| Crystal | Space group | Case | Functional | Remark | Result |
|---|---|---|---|---|---|
| amorphous Al2O3 with 7.2 OH per nm² | - | inhibitor layer of (dimethylamino)trimethylsilane (bound by SiMe3(NMe2) + H* → SiC3H9* + C2H7N), 1.11 nm² cell, 0.9 molecules per nm² | r2SCAN+rVV10 | one patch of a glass that a learned potential made; the slab has a lower form | fraction of the surface covered by the molecules' van der Waals spheres 0.26; diameter of the widest opening 8.4 Å; mean height of the molecules' top atoms above the surface 3.8 Å |
| splitting of Ga(OH)2(H2O)-OGa(OH)2(H2O) (model cluster for Ga2O3) at its Ga–O bond by aqueous HF with two etchant molecules taking part | - | 3 further explicit waters, etchant at 1 mol/L, its parts already together, a path on which the metal first binds the new group | ωB97M-V/C-PCM//B3LYP-D4 | this method missed its lab check; the metal has fewer neighbors than in many solids, so may react far more easily than its film; the metal may hold too few waters; ωB97M-V's barriers on metals are below measured ones; forms with a further bridge, which can be much lower, were left out | Gibbs energy barrier at 25 °C (largest rise from the reactants or any minimum reached first) 54.6 kJ/mol; log10 of the Eyring rate per bond in s⁻¹ (25 °C, 1 mol/L of preassociated etchant) 3.2 |
| hydroxylated wurtzite ZnO(0001) with a bridging OH density of 5.6 × 10¹⁴ cm⁻² | - | O atom (in CH3O3S; bonded to S, and to Zn of the surface; accepting an H bond from O; one of 3 alike) of the adsorbed product of the step OH* + MeSO3H → O3SMe* + H2O, coverage 0.92 per nm² | r2SCAN ΔSCF on r2SCAN+rVV10 geometries | its lab check passed, but had no case like this; the slab has an unscreened polarization field; the product may have lower forms | final-state (screening) part of the O 1s shift (relative to the substrate's own line) 1.26 eV |
| MoCl5 on Si-terminated Mo5Si3(110) | - | - | detailed balance with unit sticking on r2SCAN+rVV10//rev-vdW-DF2 | the same calculation in rev-vdW-DF2 missed its lab check on binding energies | log10 of the desorption rate constant in s⁻¹ (200 °C) -23.8; log10 of the desorption rate constant in s⁻¹ (300 °C) -16.3; log10 of the desorption rate constant in s⁻¹ (400 °C) -11.1 |
| Si(111):H (1 H per top Si) after H → F exchange at 5.2 sites/nm² | - | recoil ejection of SiF from the surface, kick along the outward normal to the group SiF as a whole, which has 3 Si-Si bonds to the surface and whose Si lies 1.62 Å below the highest atom, 1.15 nm² cell at 0 K, one trajectory after a recoil of 7.459 eV | r2SCAN molecular dynamics | - | kinetic energy of the SiF along the normal (at 146.8 fs) 0.30 eV |
| Cl adatom on the Mo(110) surface with an initial Cl areal density of 8.9 nm⁻² | - | 1.12 nm² cell | r2SCAN+rVV10//rev-vdW-DF2 | the same calculation in rev-vdW-DF2 missed its lab check on clean surfaces | adsorption energy (negative if bound) -3.10 eV; change in adsorption energy from the clean surface (positive if weaker) 1.47 eV |
| low-density amorphous structure of InGaZnO4 at 5.24 grams per cubic centimetre | - | Ga atom (bonded to 4 O; 3.75 Å from the defect) at an O vacancy holding two H (charge 0; as two H on metals; the missing O was bonded to 2 Ga and 1 Zn; nearest metals Ga at 1.9 Å, Zn at 2.1 Å, Ga at 2.2 Å, In at 3.4 Å and Ga at 3.7 Å) | r²SCAN | not checked against measurements; a learned potential made the glass; with the core hole its sign may differ | initial-state Ga 1s binding-energy shift (relative to its element's mean in the defect-free film) -0.15 eV; initial-state Ga 1s binding-energy shift (relative to the same atom without the defect) -0.19 eV |
| clean (110) surface of tungsten | - | tetrakis(dimethylamido)hafnium adsorbed on a full inhibitor layer of butylamine (bound by BuNH2 → C4H10N* + ½ H2; 6.1 per nm²), 1.48 nm² cell, gas at 10 Pa | transition-state theory on optB88-vdW//r2SCAN+rVV10 | not checked against measurements; with estimated vibrations | log10 of the equilibrium fractional coverage by the intact molecule, ignoring reactions (250 °C) -8.6 |
| Si–N bond cleavage in the silicon nitride cluster model Si(NHSiH3)3-NH2 by HF with HCl in aqueous solution | - | 3 further explicit waters, etchant at 1 mol/L, its parts already together, associative path | ωB97M-V/C-PCM//B3LYP-D4 | this method missed its lab check | Gibbs energy of the reactant complex relative to the separated reactants (25 °C) -41.5 kJ/mol; Gibbs energy of the first transition state relative to the separated reactants (Si-F forms and H transfer, 25 °C) -15.5 kJ/mol; Gibbs energy of the first intermediate relative to the separated reactants (adduct, 25 °C) -54.4 kJ/mol; Gibbs energy of the second intermediate relative to the separated reactants (adduct, 25 °C) -86.6 kJ/mol; Gibbs energy of the third transition state relative to the separated reactants (Si-N breaks, 25 °C) -48.0 kJ/mol; Gibbs energy of the product complex relative to the separated reactants (25 °C) -114.3 kJ/mol |
| SiHI3/t-WSi2(112) (Si-terminated) | - | - | optB88-vdW//rev-vdW-DF2 | the same calculation in rev-vdW-DF2 missed its lab check; a pose with a barely broken bond is lower; some starts fell apart, so it may be short-lived | adsorption energy (negative if bound) -0.85 eV; formation energy (against HI(g), SiH4(g) and H2(g)) -2.91 eV |
| B4C | Cm | interstitial Ti, in the growth that favours it most, with chemical potentials relative to the elements of -3.05 eV for Ti | r2SCAN with HSE06 band edges | a lower state may be missing; not checked against measurements | formation energy with Fermi level in mid gap 7.75 eV |
| Si cluster model Si(SiH3)2(OH)-H undergoing Si-H oxidation by H2O2 in water | - | 3 further explicit waters, etchant at 1 mol/L, multistep oxidation | ωB97M-V/C-PCM//B3LYP-D4 | this method missed its lab check | Gibbs energy of the reactant complex relative to the separated reactants (25 °C) 25.0 kJ/mol; Gibbs energy of the first transition state relative to the separated reactants (Si-O forms and 3 H transfers, 25 °C) 90.8 kJ/mol; Gibbs energy of the intermediate relative to the separated reactants (adduct, 25 °C) 35.1 kJ/mol; Gibbs energy of the product complex relative to the separated reactants (25 °C) -421.0 kJ/mol |